Simulation summary

ZrMnGa5 in P4/mmm by r2SCAN + SOC => orbital magnetic moment of manganese with spins along c 0.016 μB, m_orb(Mn) for M ∥ a 0.021 μB